First-principles data

DD-PBE0 + transition-state theory with r2SCAN prefactors predicts that interstitial H in amorphous InGaZnO4 of low density (5.53 g/cm³) (168-atom sample no. 4) (remark: a learned potential made the glass; the activation energy is too high, to judge by measurements; corrected for the glass's own relaxation) has a log₁₀(D / cm² s⁻¹) at 100 °C for EF = E_CBM, including trapping at q = -1 of -23.3, a log₁₀(D / cm² s⁻¹) at 200 °C for EF = E_CBM, including trapping at q = -1 of -18.7, a log₁₀(D / cm² s⁻¹) at 300 °C for EF = E_CBM, including trapping at q = -1 of -15.6 and a log₁₀(D / cm² s⁻¹) at 400 °C for EF = E_CBM, including trapping at q = -1 of -13.5.
DD-PBE0 + transition-state theory with r2SCAN prefactors predicts that H_i defect in amorphous In-Ga oxide, cation ratio In:Ga = 1:2 (independent structural model 8 with 180 atoms) (remark: a learned potential made the glass; the activation energy is too high, to judge by measurements) has a log10 of the defect diffusion coefficient in cm²/s for charge state +1 at 100 °C of -23.9, a log10 of the defect diffusion coefficient in cm²/s for charge state +1 at 200 °C of -19.0, a log10 of the defect diffusion coefficient in cm²/s for charge state +1 at 300 °C of -15.8 and a log10 of the defect diffusion coefficient in cm²/s for charge state +1 at 400 °C of -13.6.
DD-PBE0 + transition-state theory with r2SCAN prefactors gives interstitial hydrogen in amorphous indium gallium zinc oxide (In:Ga:Zn = 1:1:2) (mean over samples) (remark: a learned potential made the glass; the activation energy is too high, to judge by measurements) a log₁₀(D / cm² s⁻¹) at 100 °C for EF = E_CBM, including trapping at q = -1 of -19.0, a log₁₀(D / cm² s⁻¹) at 200 °C for EF = E_CBM, including trapping at q = -1 of -15.2, a log₁₀(D / cm² s⁻¹) at 300 °C for EF = E_CBM, including trapping at q = -1 of -12.8 and a log₁₀(D / cm² s⁻¹) at 400 °C for EF = E_CBM, including trapping at q = -1 of -11.1.
HSE06 + transition-state theory with r2SCAN prefactors gives H_i defect in amorphous Ga-Zn oxide, cation ratio Ga:Zn = 5:1 (independent structural model 1 with 174 atoms) (remark: a learned potential made the glass; the activation energy is too high, to judge by measurements) a log10 of the defect diffusion coefficient in cm²/s for charge state +1 at 100 °C of -19.9, a log10 of the defect diffusion coefficient in cm²/s for charge state +1 at 200 °C of -16.1, a log10 of the defect diffusion coefficient in cm²/s for charge state +1 at 300 °C of -13.5 and a log10 of the defect diffusion coefficient in cm²/s for charge state +1 at 400 °C of -11.7.
HSE06 (relaxed in HSE06) + transition-state theory with r2SCAN prefactors gives O-vacancy defect in a-In-Ga-Zn-O of metal composition In:Ga:Zn = 1:4:1 (atomic) (independent structural model 7 with 174 atoms) (remark: a learned potential made the glass; not checked against measurements) a log₁₀(D / cm² s⁻¹) at 100 °C for EF = E_CBM, including trapping at q = 0 of -26.1, a log₁₀(D / cm² s⁻¹) at 200 °C for EF = E_CBM, including trapping at q = 0 of -20.9, a log₁₀(D / cm² s⁻¹) at 300 °C for EF = E_CBM, including trapping at q = 0 of -17.5 and a log₁₀(D / cm² s⁻¹) at 400 °C for EF = E_CBM, including trapping at q = 0 of -15.1.
HSE06 + transition-state theory with r2SCAN prefactors gives interstitial hydrogen in amorphous indium gallium zinc oxide (In:Ga:Zn = 2:1:1) (mean over samples) (remark: a learned potential made the glass; the activation energy is too high, to judge by measurements) a log10 of the defect diffusion coefficient in cm²/s for charge state +1 at 100 °C of -18.6, a log10 of the defect diffusion coefficient in cm²/s for charge state +1 at 200 °C of -14.9, a log10 of the defect diffusion coefficient in cm²/s for charge state +1 at 300 °C of -12.6 and a log10 of the defect diffusion coefficient in cm²/s for charge state +1 at 400 °C of -10.9.
HSE06 + transition-state theory with r2SCAN prefactors predicts that O-vacancy defect in a-In-Ga-Zn-O of metal composition In:Ga:Zn = 4:2:3 (atomic) (mean over samples) (remark: a learned potential made the glass; not checked against measurements) has a log₁₀(D / cm² s⁻¹) at 100 °C for EF = E_CBM, including trapping at q = 0 of -19.9, a log₁₀(D / cm² s⁻¹) at 200 °C for EF = E_CBM, including trapping at q = 0 of -15.9, a log₁₀(D / cm² s⁻¹) at 300 °C for EF = E_CBM, including trapping at q = 0 of -13.3 and a log₁₀(D / cm² s⁻¹) at 400 °C for EF = E_CBM, including trapping at q = 0 of -11.4.
DD-PBE0 + transition-state theory with r2SCAN prefactors predicts that oxygen vacancy in amorphous gallium–zinc oxide (Ga:Zn atomic ratio 2:1) (independent structural model 4 with 168 atoms) (remark: a learned potential made the glass; not checked against measurements) has a log10 of the defect diffusion coefficient in cm²/s for charge state +2 at 100 °C of -20.6, a log10 of the defect diffusion coefficient in cm²/s for charge state +2 at 200 °C of -16.6, a log10 of the defect diffusion coefficient in cm²/s for charge state +2 at 300 °C of -14.1 and a log10 of the defect diffusion coefficient in cm²/s for charge state +2 at 400 °C of -12.3.